| crystal | space group | case | functional | result | experiment |
|---|---|---|---|---|---|
| Hg$_2$AgO$_2$Cl | P6$_2$22, #180 | - | r2SCAN+rVV10 | D$_{calc}$ 8.13 g/cm^3; E$_{hull}$ (compound itself excluded from the hull) 50 meV per atom; crystal binding energy relative to isolated atoms 2.42 eV per atom | - |
| Ni$_3$CuO$_4$ | Pm-3m, #221 | - | DFT-r2SCAN | D$_{calc}$ 6.96 g/cm^3; E$_{hull}$ (compound itself excluded from the hull) 46 meV per atom; crystal binding energy relative to isolated atoms 4.67 eV per atom | - |
| AgRb$_2$F | R-3m, #166 | - | DFT-r2SCAN | D$_{calc}$ 3.91 g/cm^3; E$_{hull}$ (compound itself excluded from the hull) 171 meV per atom; crystal binding energy relative to isolated atoms 2.58 eV per atom | - |
| PbFeO2F | P4mm | - | DFT-PBE | D$_{calc}$ 7.03 g/cm^3; E$_{hull}$ (compound itself excluded from the hull) 52 meV per atom; crystal binding energy relative to isolated atoms 4.58 eV per atom | - |
| ZrTa3N2 | P31m | - | DFT-r2SCAN | D$_{calc}$ 13.23 g/cm^3; E$_{hull}$ (compound itself excluded from the hull) 39 meV per atom; crystal binding energy relative to isolated atoms 7.65 eV per atom; density of states at the Fermi level 0.31 per eV per atom | - |
| Fe$_5$O$_4$H$_4$F$_6$ | P-1, #2 | - | r2SCAN+U | D$_{calc}$ 3.95 g/cm^3 | - |
| PtHg$_2$K$_2$Cl$_8$ | C2/m, #12 | - | r2SCAN+rVV10 | D$_{calc}$ 4.73 g/cm^3; E$_{hull}$ (compound itself excluded from the hull) 12 meV per atom; crystal binding energy relative to isolated atoms 2.80 eV per atom | - |
| InAgI$_4$ | I-4, #82 | - | DFT-r2SCAN | D$_{calc}$ 4.67 g/cm^3; E$_{hull}$ (compound itself excluded from the hull) -23 meV per atom; crystal binding energy relative to isolated atoms 2.26 eV per atom | - |
| ZnPrLi$_4$Sb$_3$ | R3m, #160 | - | DFT-r2SCAN | D$_{calc}$ 4.83 g/cm^3; E$_{hull}$ (compound itself excluded from the hull) 26 meV per atom | - |
| ScTlRb$_2$Cl$_6$ | Fm-3m, #225 | without spin polarization | r2SCAN+rVV10 | D$_{calc}$ 3.25 g/cm^3; crystal binding energy relative to isolated atoms 3.77 eV per atom | - |
| CsAg | Pm-3m | - | DFT-r2SCAN | D$_{calc}$ 4.58 g/cm^3; E$_{hull}$ (compound itself excluded from the hull) 106 meV per atom; crystal binding energy relative to isolated atoms 1.67 eV per atom; density of states at the Fermi level 0.03 per eV per atom | - |
| BaMgGe | P4/nmm | - | DFT-r2SCAN | D$_{calc}$ 4.51 g/cm^3; E$_{hull}$ (compound itself excluded from the hull) -102 meV per atom; crystal binding energy relative to isolated atoms 3.19 eV per atom; density of states at the Fermi level 0.08 per eV per atom | density 4.54 g/cm³ (anti-PbFCl type, directly measured density) |
| HgMg$_2$La | Fm-3m, #225 | - | DFT-r2SCAN | D$_{calc}$ 6.67 g/cm^3; crystal binding energy relative to isolated atoms 2.17 eV per atom; density of states at the Fermi level 0.41 per eV per atom | - |
| NiTaTi | Fddd, #70 | - | DFT-PBE | D$_{calc}$ 10.38 g/cm^3; E$_{hull}$ (compound itself excluded from the hull) 14 meV per atom; crystal binding energy relative to isolated atoms 6.32 eV per atom; density of states at the Fermi level 1.14 per eV per atom | - |
| CoAsS | P2$_1$3, #198 | - | DFT-PBE | D$_{calc}$ 6.34 g/cm^3; E$_{hull}$ (compound itself excluded from the hull) -79 meV per atom; crystal binding energy relative to isolated atoms 4.14 eV per atom | density 6330 kg/m³ (cobaltite) |
| Cs$_3$As$_2$Br$_9$ | P-3m1, #164 | - | r2SCAN+rVV10 | D$_{calc}$ 4.46 g/cm^3; E$_{hull}$ (compound itself excluded from the hull) -55 meV per atom; crystal binding energy relative to isolated atoms 2.80 eV per atom | - |
| FeCo$_2$Se$_4$ | C2/m, #12 | - | DFT-r2SCAN | D$_{calc}$ 6.66 g/cm^3; E$_{hull}$ (compound itself excluded from the hull) 56 meV per atom; crystal binding energy relative to isolated atoms 3.76 eV per atom; density of states at the Fermi level 0.18 per eV per atom | - |
| LiBa2Fe2N3 | C2/c | - | DFT-r2SCAN | D$_{calc}$ 5.27 g/cm^3; E$_{hull}$ (compound itself excluded from the hull) -66 meV per atom; crystal binding energy relative to isolated atoms 4.32 eV per atom | - |
| MgBa$_2$B$_6$O$_{12}$ | P-3m1, #164 | - | DFT-r2SCAN | D$_{calc}$ 3.61 g/cm^3; E$_{hull}$ (compound itself excluded from the hull) 95 meV per atom; crystal binding energy relative to isolated atoms 6.44 eV per atom | - |
| EuSiF$_6$ | R-3m, #166 | - | r2SCAN+rVV10 | D$_{calc}$ 5.31 g/cm^3; E$_{hull}$ (compound itself excluded from the hull) -73 meV per atom; crystal binding energy relative to isolated atoms 5.37 eV per atom | - |
| NbSe2Br2 | C2/m | - | r2SCAN+rVV10 | D$_{calc}$ 5.30 g/cm^3; E$_{hull}$ (compound itself excluded from the hull) -18 meV per atom; crystal binding energy relative to isolated atoms 3.93 eV per atom | - |
| HgLiO | R-3m, #166 | - | DFT-r2SCAN | D$_{calc}$ 8.32 g/cm^3; crystal binding energy relative to isolated atoms 2.79 eV per atom | - |
| orthorhombic CoTe$_2$ | Pnnm, #58 | - | DFT-r2SCAN | D$_{calc}$ 7.77 g/cm^3; crystal binding energy relative to isolated atoms 3.26 eV per atom; density of states at the Fermi level 0.25 per eV per atom | density 8 g/cm³ (marcasite, from X-ray cell), cohesive energy 3.1 eV per atom (marcasite, atomization enthalpy at 298 K, emf cell) |
| Ba7Mo2Tc4O21 | R-3m | - | r2SCAN+U | D$_{calc}$ 6.79 g/cm^3 | - |